Crystal  Case  Functional  Remark  ⁶⁷Zn quadrupole coupling C_Q (eQV_zz/h) [MHz]
amorphous 2:1:3 indium-gallium-zinc oxide  Zn atom (bonded to 4 O; 2.96 Å from the defect) at interstitial H (charge -1; as H on metal; nearest metals Ga at 1.6 Å, In at 1.9 Å, Zn at 2.7 Å, Zn at 3.0 Å and Ga at 3.2 Å)  HSE06 on r2SCAN geometries  such values missed their lab check; a learned potential made the glass; usually not the lowest form at this charge; the sign means little, as η is near 1  10.7
amorphous 3:1:1 indium-gallium-zinc oxide  Zn atom (bonded to 5 O; 3.99 Å from the defect) at an O vacancy holding two H (charge +2; as one H on metal and a hydroxyl; the missing O was bonded to 1 In and 2 Ga; nearest metals Ga at 1.9 Å, Ga at 2.2 Å, In at 2.8 Å, In at 3.4 Å and In at 3.5 Å)  LAK on r2SCAN geometries  such values missed their lab check; a learned potential made the glass  -19.1